tetragonal ordered Cd₀.₅Zn₀.₅S [P4̄m2] / DFT-PBEsol / mass per unit volume 4.612 g/cc / average nearest-neighbor distance ⟨dNN⟩ 2.380 Å / lattice parameter a 3.927 Å / c-axis lattice parameter 5.647 Å / average distance from the S site to its 4 nearest neighbors 2.421 Å
trigonal InNbC₂ (indium niobium carbide) [P3m1], P3m1 atomic arrangement with 25% mixed pairs / DFT-PBEsol / mass per unit volume 6.471 g/cc / average nearest-neighbor distance ⟨dNN⟩ 2.096 Å / lattice parameter a 3.624 Å / c-axis lattice parameter 20.92 Å
orthorhombic NbMoN₂ (niobium molybdenum nitride) [Pmm2] / DFT-PBEsol / mass per unit volume 8.765 g/cc / average nearest-neighbor distance ⟨dNN⟩ 2.188 Å / lattice parameter a 2.838 Å / b-axis length 2.891 Å / c-axis lattice parameter 5.008 Å / average distance from the Nb site to its 6 nearest neighbors 2.196 Å
orthorhombic V₃Zn intermetallic [Pmm2] / DFT-PBEsol / mass per unit volume 6.884 g/cc / lattice parameter a 2.378 Å / b-axis length 4.451 Å / c-axis lattice parameter 4.972 Å / average distance from the V site to its 12 nearest neighbors 2.668 Å
B2 MnPd [Pm-3m], +2% uniaxial strain along [001] / DFT-PBEsol / mass per unit volume 9.530 g/cc / average nearest-neighbor distance ⟨dNN⟩ 2.634 Å / minimum first-shell coordination distance d_min of Pd 2.634 Å / maximum distance from Pd to its first-shell neighbors 2.634 Å / average lateral strain -1.437 %
ZB indium(III) phosphide, (001) in-plane biaxial strain of -2% / DFT-PBEsol / mass per unit volume 4.879 g/cc / average nearest-neighbor distance ⟨dNN⟩ 2.527 Å / minimum first-shell coordination distance d_min of P 2.527 Å / maximum distance from P to its first-shell neighbors 2.527 Å / (001) out-of-plane strain 2.202 % [experiment: unstrained InP (cubic, F-43m): density 4.79 g/cm³]
LaNbO4 [P-4m2] / DFT-PBE / mass per unit volume 6.360 g/cc / average nearest-neighbor distance ⟨dNN⟩ 2.162 Å / lattice parameter a 3.646 Å / c-axis lattice parameter 5.808 Å / average distance from the La site to its 4 nearest neighbors 2.292 Å [experiment: LaNbO4 (monoclinic, C2/c): density 5.906 g/cm³ (powder, X-ray density, XRD unit cell)]
PbSiGe2 [R3m] / DFT-PBEsol / mass per unit volume 6.065 g/cc / average nearest-neighbor distance ⟨dNN⟩ 2.485 Å / lattice parameter a 4.167 Å / c-axis lattice parameter 20.78 Å / average distance from the Pb site to its 4 nearest neighbors 2.667 Å
tetragonal AuNi₂ intermetallic [I4/mmm] / DFT-PBEsol / mass per unit volume 13.80 g/cc / average nearest-neighbor distance ⟨dNN⟩ 2.474 Å / lattice parameter a 2.972 Å / c-axis lattice parameter 8.567 Å / average distance from the Ni site to its 14 nearest neighbors 2.700 Å
trigonal C₅Si [P3̄m1] / DFT-PBEsol / mass per unit volume 3.397 g/cc / average nearest-neighbor distance ⟨dNN⟩ 1.586 Å / lattice parameter a 2.715 Å / c-axis lattice parameter 13.50 Å / average distance from the C site to its 4 nearest neighbors 1.652 Å
Zn2GeP2Cl2 [C2] / DFT-PBE / mass per unit volume 3.254 g/cc / average nearest-neighbor distance ⟨dNN⟩ 2.309 Å / lattice parameter a 7.743 Å / b-axis length 11.00 Å / c-axis lattice parameter 5.534 Å / angle β between the conventional lattice vectors a and c 133.3 deg
β′-AgZn / DFT (LDA) / mass per unit volume 9.844 g/cc / average nearest-neighbor distance ⟨dNN⟩ 2.668 Å / lattice parameter a 3.080 Å / average distance from the Zn site to its 8 nearest neighbors 2.668 Å [experiment: a = 3.16 Å (β', CsCl type, 298 K)]
orthorhombic HfTaSiO₆ [Imm2] / DFT-r2SCAN / mass per unit volume 9.232 g/cc / average nearest-neighbor distance ⟨dNN⟩ 1.991 Å / lattice parameter a 3.583 Å / b-axis length 4.881 Å / c-axis lattice parameter 9.945 Å / average distance from the Si site to its 8 nearest neighbors 2.046 Å
monoclinic Na₂VAlO₄ (sodium vanadium aluminum oxide) [C2/m], AFM, alternating (001) planes / DFT-PBE / mass per unit volume 3.821 g/cc / average nearest-neighbor distance ⟨dNN⟩ 2.071 Å
Na2ClBr [R-3m] / DFT (LDA) / mass per unit volume 3.006 g/cc / average nearest-neighbor distance ⟨dNN⟩ 2.789 Å / lattice parameter a 3.979 Å / c-axis lattice parameter 19.50 Å / average distance from the Na site to its 6 nearest neighbors 2.815 Å
monoclinic ordered In₀.₄Ga₀.₆As [C2] / DFT-PBEsol / mass per unit volume 5.454 g/cc / average nearest-neighbor distance ⟨dNN⟩ 2.490 Å / lattice parameter a 13.00 Å / b-axis length 5.835 Å / c-axis lattice parameter 9.197 Å / angle β between the conventional lattice vectors a and c 134.8 deg
monoclinic In₄NSb₃ [Cm] / DFT-PBEsol / mass per unit volume 6.062 g/cc / average nearest-neighbor distance ⟨dNN⟩ 2.488 Å / lattice parameter a 14.38 Å / b-axis length 4.291 Å / c-axis lattice parameter 7.570 Å / angle β between the conventional lattice vectors a and c 100.5 deg
trigonal KInBr₂ (potassium indium bromide) [P3̄m1] / DFT-PBE / mass per unit volume 3.449 g/cc / average nearest-neighbor distance ⟨dNN⟩ 3.351 Å / lattice parameter a 4.641 Å / c-axis lattice parameter 8.098 Å / average distance from the In site to its 6 nearest neighbors 3.372 Å
orthorhombic GaSbP₂ [Ima2] / DFT-PBEsol / mass per unit volume 4.813 g/cc / average nearest-neighbor distance ⟨dNN⟩ 2.433 Å / lattice parameter a 7.696 Å / b-axis length 9.602 Å / c-axis lattice parameter 9.466 Å / average distance from the Sb site to its 4 nearest neighbors 2.698 Å
trigonal SnZn₃O₄ (tin zinc oxide) [P3m1] / DFT-PBEsol / mass per unit volume 5.952 g/cc / average nearest-neighbor distance ⟨dNN⟩ 2.007 Å / lattice parameter a 3.275 Å / c-axis lattice parameter 11.38 Å / average distance from the Sn site to its 4 nearest neighbors 2.314 Å
Sn4S2SeTe [Pm] / rev-vdW-DF2 / mass per unit volume 5.607 g/cc / average nearest-neighbor distance ⟨dNN⟩ 2.712 Å / lattice parameter a 4.586 Å / b-axis length 4.163 Å / c-axis lattice parameter 11.56 Å / angle β between the conventional lattice vectors a and c 90.38 deg
tetragonal MgGe₃O₄ [P4mm] / rev-vdW-DF2 / mass per unit volume 4.213 g/cc / average nearest-neighbor distance ⟨dNN⟩ 2.037 Å / lattice parameter a 3.707 Å / c-axis lattice parameter 8.780 Å / average distance from the Ge site to its 4 nearest neighbors 2.103 Å
ZrRuN2 [R-3m] / DFT-PBE / mass per unit volume 8.534 g/cc / average nearest-neighbor distance ⟨dNN⟩ 2.200 Å / lattice parameter a 3.320 Å / c-axis lattice parameter 13.47 Å / average distance from the Ru site to its 6 nearest neighbors 2.178 Å
monoclinic Ag₃Cu₃Al₂ intermetallic [Pm] / DFT-PBE / mass per unit volume 7.923 g/cc / average nearest-neighbor distance ⟨dNN⟩ 2.661 Å / lattice parameter a 4.845 Å / b-axis length 4.419 Å / c-axis lattice parameter 5.564 Å / angle β between the conventional lattice vectors a and c 91.17 deg